Simulation summary

Crystal	Space group	System	Theory	Remark	Result
La2YLuO6	P3m1	P3m1 order with 10% unlike pairs	PBE	-	formation energy per atom -3.5 eV atom⁻¹
In2 S1 Se1	P-6m2	-	PBE+D3(BJ)	-	bulk modulus 29 GPa
Hf1 O4 Sn1	R-3m	-	PBEsol	-	formation energy per atom -2.6 eV atom⁻¹
ScAl3C3	P63/mmc	+2.25% biaxial strain in the (0001) plane, other dimensions held	PBEsol	without LO-TO splitting	highest Γ-point phonon frequency 772 1/cm
ZrTiS4	P-3m1	-	SevenNet-0+D3(BJ) (machine-learned potential)	-	volume 20 Å3/atom
Cu3 Ni3 Sn2	Pm	-	PBEsol	-	unit cell dimension a 4.600 Å; b lattice parameter 4.247 Å; unit-cell parameter c 5.329 Å; ρ 9.637 g cm⁻³; mean nearest-neighbor separation 2.559 Å; β angle of the conventional unit cell 90.06 deg
Ge1 Mg4 N8 Si2 Sn1	P1	+2% strain applied along the [001] axis	MACE-MPA-0 (machine-learned potential)	-	volume 12 Å3/atom
Pd3Fe2PtO8	P-1	-	PBE+U	-	volume 12 Å3/atom
Co1 O3 Zr1	R3c	-	PBE+U	doubtful: the run may have ended in a false, metastable or unconverged electronic or spin state	maximum site-projected spin moment 2.697 μB
As1 Bi1 Se2 Te1	-	freestanding sheet	HSE06	-	calculated minimum direct band gap 1.443 eV
Co1 P4	Immm	at 3 GPa	PW91	-	calculated band gap 0.0 eV
C5 Si4 Sn1	P3m1	biaxially strained by -2.4% in the (0001) plane	PET-OMat-S (machine-learned potential)	-	strain energy 20.24 meV per atom; mean in-plane normal stress in the tension-positive convention -12.09 GPa